Simulation summary

- ordered Sn₀.₂Ge₀.₈Te in R3m, temperature: 600, bands: hse06, doping: 19: Boltzmann transport at a constant relaxation time (r²SCAN's bands fitted to HSE06's, with spin-orbit coupling) thermoelectric power from the band structure alone for 10¹⁹ holes/cm³ at 600 K 304 μV/K, transport effective mass at a hole density of 10¹⁹ cm⁻³ and 600 K 0.47 m₀, p-type complexity factor Nv*K* at 600 K and p = 10¹⁹ cm⁻³ 1.3, (S²σ)_max for hole doping (CRTA, τ = 10 fs, T = 600 K) 24.2 μW/(cm K²), maximum p-type power factor along the best axis at 600 K (τ = 10 fs) 25.9 μW/(cm K²), thermoelectric power factor (PF) anisotropy ratio, best/worst axis, with hole doping optimised for the best axis (T = 600 K) 1.4